At the r2SCAN+rVV10//rev-vdW-DF2 level, Al(N(CH3)2)(dmap) adsorbed on Al-terminated NiAl(100) (dmap: 1-dimethylamino-2-propoxide) (remark: the same calculation in rev-vdW-DF2 missed its lab check) shows a formation energy relative to Al(s), CH4(g), H2O(g), NH3(g) and H2(g) of 2.66 eV.
At the ωB97M-V/C-PCM//B3LYP-D4 level, the Si-N cleavage reaction in the SiN_x wet etch by aqueous HF (model cluster Si(OH)3-NHSiH3) (1 further explicit water, etchant at 1 mol/L, associative path) (remark: this method missed its lab check) shows a Gibbs free energy of the reactant complex relative to the separated reactants at 25 °C of 23.3 kJ mol⁻¹, a ΔG‡(TS1) vs. separated reactants (Si–F formation, 25 °C) of 65.5 kJ mol⁻¹, a ΔGIM relative to the sum of the isolated reactants (adduct intermediate, T = 25 °C) of -14.8 kJ mol⁻¹, a Gibbs free energy of TS2 (Si–N bond cleavage) relative to the separated reactants at 25 °C of -14.8 kJ mol⁻¹ and a Gibbs free energy change from the separated reactants to the product complex at 25 °C of -37.4 kJ mol⁻¹.
According to r2SCAN, a free-standing wire, 1.5 nm across and running along [100], of Al3 Os2 [I4/mmm] (40 atoms per repeat, as Al24Os16, 300 K, current along the wire, by projection on atomic spheres) (remark: magnetic here, unlike the bulk, perhaps spuriously; functionals differ widely on its moments; its moments gain little, and may vanish with more k-points) has a ballistic conductance projected onto the under-coordinated atoms, normalised to the total of 81.0 %.
According to harmonic transition-state theory on optB88-vdW//rev-vdW-DF2, the reaction MoO2(acac)2* → MoO2(CH3C(O)CC(CH3)O)(acac)* + H* on Mo(110) precovered with 3.4 C2H5 per nm² (1.75 nm² cell, acac: acetylacetonate) (remark: the same calculation in rev-vdW-DF2 missed its lab check on clean surfaces' barriers; may be too fast, as any rise to the separated fragments isn't counted) has a log₁₀ of the forward rate constant kf (s⁻¹) at 200 °C of 6.0, a log₁₀ of the forward rate constant kf (s⁻¹) at 300 °C of 7.3, a log₁₀ of the forward rate constant kf (s⁻¹) at 400 °C of 8.2 and a log₁₀ of the reaction probability per gas-surface collision at 300 °C, without blocking by the layer of 0.0.